Computed values

At the vdW-DF2 level, WMo2S5Te [P3m1] shows a formation energy per atom of -0.7 eV/atom.
According to TM, tetragonal Al₂CoIr₂FeMn₂ [P4̄m2, no. 115] (remark: doubtful: it includes the strain energy of another functional's geometry) has a formation energy per atom of -0.4 eV/atom.
At the r2SCAN level, tetragonal RhCaO [P4₂/mmc, no. 131] shows a formation energy per atom of -1.4 eV/atom.
According to LDA, monoclinic Sn₂TaS₂Se₄ [C2/m, no. 12] (remark: doubtful: it includes the strain energy of another functional's geometry) has a formation energy per atom of -0.5 eV/atom.
According to PET-OMat-S+D3(BJ) (machine-learned potential), LiCaH3 [Pm-3m] has a formation energy per atom of -0.6 eV/atom.
According to r2SCAN, Zr4NbC3N2 [R-3m] has a formation energy per atom of -1.4 eV/atom.
According to mBEEF, tetragonal Al₃Pt₄Ti [P4/mmm, no. 123] (remark: doubtful: it includes the strain energy of another functional's geometry) has a formation energy per atom of -1.1 eV/atom.
At the TM level, cubic carbon dioxide [Fm3̄m, no. 225] (remark: doubtful: it includes the strain energy of another functional's geometry) shows a formation energy per atom of 2.2 eV/atom.
At the PBEsol level, orthorhombic TaLaN₂O [Fmmm, no. 69] shows a formation energy per atom of -2.1 eV/atom.
According to rSCAN, trigonal PbAs₂O₆ [P3̄1m, no. 162] (remark: doubtful: it includes the strain energy of another functional's geometry) has a formation energy per atom of -1.5 eV/atom.
According to PBEsol, rhombohedral MgGaInO₄ [R3m, no. 160] has a formation energy per atom of -2.1 eV/atom.
At the MACE-MPA-0 (machine-learned potential) level, trigonal Hg₃Mg₃Se₂Te₄ [P3m1, no. 156] shows a formation energy per atom of -0.6 eV/atom.
At the r2SCAN level, orthorhombic Ru₄Ir₂MoW [Amm2, no. 38] shows a formation energy per atom of -0.2 eV/atom.
According to rVV10, tetragonal CuRhTi₆ [I4/mmm, no. 139] (remark: doubtful: it includes the strain energy of another functional's geometry) has a formation energy per atom of -0.2 eV/atom.
According to HSE06, tetragonal Ga₅CoU [P4/mmm, no. 123] has a formation energy per atom of -0.3 eV/atom.
According to PET-OMat-S (machine-learned potential), orthorhombic Sn₂IrU [Immm, no. 71] has a formation energy per atom of -0.2 eV/atom.